DFT results

With BEEF-vdW on rescaled rev-vdW-DF2 geometries, we obtain for one Pt atom replacing one Al atom 4.0 Å under the Al-terminated (110) face of Al3Ta (remark: the same calculation in rev-vdW-DF2 missed its lab check on pure metals) a substitutional energy of Pt at the Al site (μ_Pt and μ_Al from the pure solids) of 0.08 eV.

Calculations on Sb(Al) in alpha-aluminium oxide (defect charge -2, Sb in a relaxed off-site position, scattering by free carriers excluded, 1e20 defects per cm³) with r²SCAN + T-matrix and Boltzmann transport (remark: this method missed its lab check on dopants that give free carriers; the defect's scattering is probably a little low; the change in the bonds probably reaches beyond the atoms calculated) yield an average phonon-defect scattering rate at 2 THz of 4.3 ns⁻¹, an average phonon-defect scattering rate at 3 THz of 44 ns⁻¹, an average phonon-defect scattering rate at 4 THz of 540 ns⁻¹, an average phonon-defect scattering rate at 6 THz of 310 ns⁻¹, an average phonon-defect scattering rate at 8 THz of 250 ns⁻¹ and an average phonon-defect scattering rate at 12 THz of 290 ns⁻¹.